formula, symmetry, system, method, "theoretical direct gap E_g,dir [eV]"
tetragonal Cs2 I6 Pd1, "I4/mmm, no. 139", +1% equibiaxial strain in (001), DFT (r2SCAN), 0.769
monoclinic Ca2 N3 V1, "C2/c, no. 15", under 4 GPa, DFT (PBEsol), 1.838